According to PET-MAD-S 1.6 (machine-learned potential), In6P4SbAs [C2] has a compression modulus of 59 GPa. At the LDA level, a sheet of PtSe2 shows an ionization potential (IP) of 6.09 eV. According to GGA-PBE, the (001) facet of rock-salt zirconium(III) nitride [Fm-3m, #225] (6.9 Å film) has a DOS near EF (about ±0.2 eV) of 0.328 states/eV per atom. At the PET-OMat-S (machine-learned potential) level, the (110) facet of CoNiSnSi [P4mm, #99] (9.1 Å film) shows a surface energy per unit area of 0.78 J/m^2. At the LDA level, the (010) surface of MoPt2-type VPt2 [Immm] (3.8 Å film) (remark: doubtful: it includes the strain energy of another functional's geometry) shows a surface energy per unit area of 3.11 J/m^2. According to GGA-PBEsol, the (0001) facet of scandium sesquioxide [R-3c, #167] (7.1 Å film) has an ionization potential (IP) of 8.38 eV. According to r²SCAN, the (010) facet of Pb4SSeTe2 [C2/m, #12] (8.8 Å film) (remark: doubtful: it includes the strain energy of another functional's geometry) has a surface energy per unit area of 0.30 J/m^2. According to GGA-PBE, AuCuInSn [P3m1, #156] has a DOS near EF (about ±0.4 eV) of 0.340 states/eV per atom. At the MACE-MPA-0 (machine-learned potential) level, epsilon-cobalt monosilicide shows a volume of 10.7 Å^3/atom. According to GGA-PBEsol, the (010) facet of In2GaAl2As5 [Cm, #8] (6.2 Å film) has an electron affinity of 4.82 eV. At the r²SCAN level, the point defect Mn(Ni) in PtNiAl3 [P3m1, #156] (1 in 6) shows an a of 4.139 angstrom, a lattice constant c of 5.053 angstrom, a mean distance between the dopant and its 11 nearest neighbours of 2.653 angstrom and a relative change in volume per atom of 1.569 %. According to AM05, NbW3 [Fm-3m, #225] has a compression modulus of 291 GPa. As measured, undoped MgCl2 (R-3m) has a band gap of 9.2 eV. According to rev-vdW-DF2, the point defect V(Mg)^0 in beta-anhydrous magnesium chloride [P-3m1, #164] (27-atom cell) has a calculated maximum gap around the Fermi energy of 5.334 eV and a calculated energy gap between occupied and unoccupied states of 0.000 eV. According to GGA-PBE, the (11-20) facet of SrZnAlSi2 [P3m1, #156] (4.2 Å film) has a surface energy per unit area of 0.76 J/m^2. At the r2SCAN+rVV10 level, the (100) facet of TiAl4 [C2/m, #12] (10.8 Å film) shows a DOS near EF (about ±0.2 eV) of 0.481 states/eV per atom. According to PET-MAD-S 1.6 (machine-learned potential), the (10-10) surface of HfRe2 [P63/mmc] (9.0 Å film) has a surface energy per unit area of 3.11 J/m^2. At the RPBE level, the point defect V(Ti)^0 in TiWAl6 [P4/mmm, #123] (32-atom cell, from the pure elements) (remark: doubtful: it includes the strain energy of another functional's geometry) shows an E_form of 2.68 eV. At the LDA level, the point defect N(O) in HfSiO [P4/nmm, #129] (1 in 8) (remark: doubtful: it includes the strain energy of another functional's geometry) shows a substitutional energy of 1.44 eV. Measurements on the (10-10) surface of ZnO (P63mc) find an electron affinity of 4.6 eV (single crystal, (10-10) face, sputtered and annealed, extrapolated to time zero after annealing, ARUPS). At the PBE+D3(BJ) level, the (10-10) facet of zinc monoxide (11.4 Å film) shows an electron affinity of 4.91 eV. According to PET-OMat-S (machine-learned potential), the (100) facet of KCoMnAs2 [I-4m2, #119] (5.7 Å film) has a surface energy per unit area of 0.85 J/m^2. According to GGA-PBEsol, the point defect V(Mn)^0 in MnZn [Pm-3m, #221] (32-atom cell) has a DOS near EF (about ±0.4 eV) of 0.618 states/eV per atom, a spin polarization near the Fermi level of -40.22 %, a total spin magnetic moment of the cell of 42.06 Bohr magnetons and a largest on-site spin moment of 2.923 Bohr magnetons. At the HSE level, MnHg2S3 [I-4m2] shows a calculated maximum gap around the Fermi energy of 1.413 eV, a calculated energy gap between occupied and unoccupied states of 1.413 eV and a largest on-site spin moment of 4.166 Bohr magnetons. According to GGA-PBE, W substituting for Nb in VNbS4 [P-6m2] (1 in 4) has a DOS near EF (about ±0.4 eV) of 0.483 states/eV per atom, a spin polarization near the Fermi level of -16.68 %, a total spin magnetic moment of the cell of 3.781 Bohr magnetons and a largest on-site spin moment of 1.176 Bohr magnetons. At the revPBE+D3(BJ) level, the point defect N(O) (2-fold site) in Li2PbMgP2O8 [P-3, #147] (12.5% N) shows a total spin magnetic moment of the cell of 1 Bohr magnetons and a largest on-site spin moment of 0.548 Bohr magnetons.